DFT results

With r²SCAN ΔSCF on r²SCAN+rVV10 geometries, we obtain for a Hf atom (bonded to 4 N and C, and to 2 O of the surface) of intact adsorbed Hf(NEtMe)4 on OH-terminated m-HfO<sub>2</sub>(-111) (terminal OH: 2.3 nm⁻², bridging OH: 2.3 nm⁻²) (surface concentration Γ = 0.76 nm⁻²) (remark: its lab check passed, but had no case like this; less sure for a transition metal in a compound) a Hf 4f7/2 core-level shift with respect to the substrate line of -0.41 eV, an initial-state component of the Hf 4f7/2 binding energy shift with respect to the substrate line of -0.20 eV and a ΔBE_final(Hf 4f7/2) vs. substrate peak of -0.21 eV.